r²SCAN with spin–orbit coupling gives Ca2Pd3Ge (R-3m) (r2SCAN structure) a ρλ along the a axis at constant λ of 27.5 ×10⁻¹⁶ Ω m², a ρλ along the c axis at constant λ of 13.9 ×10⁻¹⁶ Ω m² and a ρλ product (constant mean free path, from the direction-averaged conductivity) of 20.7 ×10⁻¹⁶ Ω m².
r2SCAN gives K₂Ni₁₂As₇ (P6̄) (r2SCAN-optimized geometry) a ρλ along the a axis at constant λ of 41.1 ×10⁻¹⁶ Ω m², a ρλ along the c axis at constant λ of 10.4 ×10⁻¹⁶ Ω m² and a ρλ product (constant mean free path, from the direction-averaged conductivity) of 20.7 ×10⁻¹⁶ Ω m².
HSE06 predicts that Hf₂NiP (P2₁/m) (DFT-r2SCAN optimised structure, b0 < a0 < c0) has a ρλ product (constant mean free path, from the direction-averaged conductivity) of 21.9 ×10⁻¹⁶ Ω m².
r²SCAN with spin–orbit coupling predicts that CaAgBi (P63/mmc) (r2SCAN structure) (remark: without dispersion, so weakly bound layers or chains may lie too far apart; its Fermi surface is small, so slight doping could change this greatly) has a ρλ along the a axis at constant λ of 127 ×10⁻¹⁶ Ω m², a ρλ along the c axis at constant λ of 432 ×10⁻¹⁶ Ω m² and a ρλ product (constant mean free path, from the direction-averaged conductivity) of 166 ×10⁻¹⁶ Ω m².
HSE06 gives Lu₂Pd₂Pb (P4/mbm) (r2SCAN-optimized geometry) a ρλ along the a axis at constant λ of 18.7 ×10⁻¹⁶ Ω m², a ρλ along the c axis at constant λ of 10.9 ×10⁻¹⁶ Ω m² and a ρλ product (constant mean free path, from the direction-averaged conductivity) of 15.1 ×10⁻¹⁶ Ω m².
TASK predicts that LiIrGa2 (Fm-3m) (remark: not checked against measurements) has a ρ₀ × λ, isotropic constant electron mean free path of 8.43 ×10⁻¹⁶ Ω m².
LAK predicts that hexagonal close-packed ruthenium metal (r2SCAN-optimized geometry) has a ρλ along the a axis at constant λ of 5.14 ×10⁻¹⁶ Ω m², a ρλ along the c axis at constant λ of 3.78 ×10⁻¹⁶ Ω m² and a ρλ product (constant mean free path, from the direction-averaged conductivity) of 4.59 ×10⁻¹⁶ Ω m².
HSE06 gives LaCuAl₃ (I4mm) (r2SCAN-optimized geometry) a ρλ along the a axis at constant λ of 18.7 ×10⁻¹⁶ Ω m², a ρλ along the c axis at constant λ of 24.2 ×10⁻¹⁶ Ω m² and a ρλ product (constant mean free path, from the direction-averaged conductivity) of 20.2 ×10⁻¹⁶ Ω m².
TASK predicts that CrB-type calcium monosilicide (remark: not checked against measurements) has a ρλ along the a axis at constant λ of 41.2 ×10⁻¹⁶ Ω m², a ρ₀λ product along b (constant mean free path approximation) of 69.7 ×10⁻¹⁶ Ω m², a ρλ along the c axis at constant λ of 25.6 ×10⁻¹⁶ Ω m² and a ρλ averaged over directions at constant λ of 38.6 ×10⁻¹⁶ Ω m².
LAK predicts that B2 PdAl (Pm-3m) (remark: not checked against measurements) has a ρ₀ × λ, isotropic constant electron mean free path of 8.11 ×10⁻¹⁶ Ω m².
r2SCAN gives Y₃Rh₂Si₃ (Cmcm) (structure optimized with r2SCAN, axes chosen so that c > b > a) a ρλ along the a axis at constant λ of 19.4 ×10⁻¹⁶ Ω m², a ρ₀λ product along b (constant mean free path approximation) of 33.3 ×10⁻¹⁶ Ω m², a ρλ along the c axis at constant λ of 38.1 ×10⁻¹⁶ Ω m² and a ρλ product (constant mean free path, from the direction-averaged conductivity) of 27.8 ×10⁻¹⁶ Ω m².
HSE06 gives CaZnSi (P6₃/mmc) (r2SCAN-optimized geometry) (remark: its Fermi surface is small, so slight doping could change this greatly) a ρλ along the a axis at constant λ of 182 ×10⁻¹⁶ Ω m², a ρλ along the c axis at constant λ of 177 ×10⁻¹⁶ Ω m² and a ρλ product (constant mean free path, from the direction-averaged conductivity) of 180 ×10⁻¹⁶ Ω m².
HSE06 gives Mg₂Ir₅SiB₂ (P4/mbm) (r2SCAN-optimized geometry) a ρλ along the a axis at constant λ of 37.1 ×10⁻¹⁶ Ω m², a ρλ along the c axis at constant λ of 16.7 ×10⁻¹⁶ Ω m² and a ρλ product (constant mean free path, from the direction-averaged conductivity) of 26.3 ×10⁻¹⁶ Ω m².
LAK predicts that La₄MgIr (F4̄3m) (r2SCAN-optimized geometry) has a ρ₀ × λ, isotropic constant electron mean free path of 44.1 ×10⁻¹⁶ Ω m².
LAK predicts that CaPt2Ge2 (P4/nmm) (remark: not checked against measurements; the lattice has imaginary phonons at 295 K in one or more functionals) has a ρλ along the a axis at constant λ of 9.80 ×10⁻¹⁶ Ω m², a ρλ along the c axis at constant λ of 93.2 ×10⁻¹⁶ Ω m² and a ρλ averaged over directions at constant λ of 14.0 ×10⁻¹⁶ Ω m².
LAK predicts that K (potassium metal) (Cmcm) (structure optimized with r2SCAN, axes chosen so that c > b > a) (remark: in the main functional it relaxed into a higher symmetry) has a ρλ along the a axis at constant λ of 22.9 ×10⁻¹⁶ Ω m², a ρ₀λ product along b (constant mean free path approximation) of 23.0 ×10⁻¹⁶ Ω m², a ρλ along the c axis at constant λ of 23.1 ×10⁻¹⁶ Ω m² and a ρλ product (constant mean free path, from the direction-averaged conductivity) of 23.0 ×10⁻¹⁶ Ω m².
PBEsol predicts that La₄C₅Cl₂ (C2/m) (crystal structure from r²SCAN, cell edges b, c, a in order of increasing length) has a ρλ product (constant mean free path, from the direction-averaged conductivity) of 29.2 ×10⁻¹⁶ Ω m².
PBEsol gives L12 YPd₃ (Pm3̄m) (r2SCAN-optimized geometry) a ρ₀ × λ, isotropic constant electron mean free path of 14.5 ×10⁻¹⁶ Ω m².
r²SCAN with spin–orbit coupling predicts that SrIrP (P2₁3) (r2SCAN-optimized geometry) has a ρ₀ × λ, isotropic constant electron mean free path of 39.9 ×10⁻¹⁶ Ω m².
r²SCAN (VASP) predicts that γ-titanium aluminide (remark: not checked against measurements) has a ρλ along the a axis at constant λ of 8.55 ×10⁻¹⁶ Ω m², a ρλ along the c axis at constant λ of 10.7 ×10⁻¹⁶ Ω m² and a ρλ averaged over directions at constant λ of 9.16 ×10⁻¹⁶ Ω m².
PBEsol gives Zr₅Pb₃ (P6₃/mcm) (r2SCAN-optimized geometry) a ρλ along the a axis at constant λ of 38.1 ×10⁻¹⁶ Ω m², a ρλ along the c axis at constant λ of 19.3 ×10⁻¹⁶ Ω m² and a ρλ product (constant mean free path, from the direction-averaged conductivity) of 28.8 ×10⁻¹⁶ Ω m².
r²SCAN with spin–orbit coupling gives Hf2PbC (P63/mmc) (remark: not checked against measurements) a ρλ along the a axis at constant λ of 10.3 ×10⁻¹⁶ Ω m², a ρλ along the c axis at constant λ of 59.2 ×10⁻¹⁶ Ω m² and a ρλ averaged over directions at constant λ of 14.2 ×10⁻¹⁶ Ω m².
r²SCAN with spin–orbit coupling predicts that LuNi2B2C (I4/mmm) (r2SCAN structure) has a ρλ along the a axis at constant λ of 9.69 ×10⁻¹⁶ Ω m², a ρλ along the c axis at constant λ of 10.5 ×10⁻¹⁶ Ω m² and a ρλ product (constant mean free path, from the direction-averaged conductivity) of 9.94 ×10⁻¹⁶ Ω m².
LAK predicts that delta-gallium (R3̄m) (r2SCAN-optimized geometry) has a ρλ along the a axis at constant λ of 12.5 ×10⁻¹⁶ Ω m², a ρλ along the c axis at constant λ of 10.2 ×10⁻¹⁶ Ω m² and a ρλ product (constant mean free path, from the direction-averaged conductivity) of 11.6 ×10⁻¹⁶ Ω m².
r²SCAN with spin–orbit coupling predicts that HfBe₅ (P6/mmm) (r2SCAN-optimized geometry) has a ρλ along the a axis at constant λ of 17.2 ×10⁻¹⁶ Ω m², a ρλ along the c axis at constant λ of 21.9 ×10⁻¹⁶ Ω m² and a ρλ product (constant mean free path, from the direction-averaged conductivity) of 18.5 ×10⁻¹⁶ Ω m².
r2SCAN gives CrP2 (C2/m) (r2SCAN structure, axes b < c < a) a ρλ product (constant mean free path, from the direction-averaged conductivity) of 36.6 ×10⁻¹⁶ Ω m².
PBEsol predicts that NbNiSi (Pnma) (DFT-r2SCAN optimised structure, b0 < a0 < c0) has a ρλ along the a axis at constant λ of 13.5 ×10⁻¹⁶ Ω m², a ρ₀λ product along b (constant mean free path approximation) of 23.4 ×10⁻¹⁶ Ω m², a ρλ along the c axis at constant λ of 18.9 ×10⁻¹⁶ Ω m² and a ρλ product (constant mean free path, from the direction-averaged conductivity) of 17.7 ×10⁻¹⁶ Ω m².
PBEsol gives YMg₄Cu (Cmmm) (r2SCAN-relaxed structure, c < a < b) a ρλ along the a axis at constant λ of 25.3 ×10⁻¹⁶ Ω m², a ρ₀λ product along b (constant mean free path approximation) of 28.3 ×10⁻¹⁶ Ω m², a ρλ along the c axis at constant λ of 13.2 ×10⁻¹⁶ Ω m² and a ρλ product (constant mean free path, from the direction-averaged conductivity) of 19.9 ×10⁻¹⁶ Ω m².
r2SCAN gives Ta5N6 (P63/mcm) (r2SCAN structure) a ρλ along the a axis at constant λ of 21.2 ×10⁻¹⁶ Ω m², a ρλ along the c axis at constant λ of 13.6 ×10⁻¹⁶ Ω m² and a ρλ product (constant mean free path, from the direction-averaged conductivity) of 17.9 ×10⁻¹⁶ Ω m².
r2SCAN predicts that D0a NbPt₃ (r²SCAN geometry, a < c < b setting) has a ρλ along the a axis at constant λ of 12.7 ×10⁻¹⁶ Ω m², a ρ₀λ product along b (constant mean free path approximation) of 11.9 ×10⁻¹⁶ Ω m², a ρλ along the c axis at constant λ of 26.6 ×10⁻¹⁶ Ω m² and a ρλ product (constant mean free path, from the direction-averaged conductivity) of 14.9 ×10⁻¹⁶ Ω m².
HSE06 predicts that Cu₃Sn (P6₃/mmc) (r2SCAN-optimized geometry) has a ρλ along the a axis at constant λ of 10.1 ×10⁻¹⁶ Ω m², a ρλ along the c axis at constant λ of 9.84 ×10⁻¹⁶ Ω m² and a ρλ product (constant mean free path, from the direction-averaged conductivity) of 10.0 ×10⁻¹⁶ Ω m².
r²SCAN with spin–orbit coupling gives Zr₄NiP (P4/mcc) (r2SCAN-optimized geometry) a ρλ along the a axis at constant λ of 20.3 ×10⁻¹⁶ Ω m², a ρλ along the c axis at constant λ of 15.6 ×10⁻¹⁶ Ω m² and a ρλ product (constant mean free path, from the direction-averaged conductivity) of 18.4 ×10⁻¹⁶ Ω m².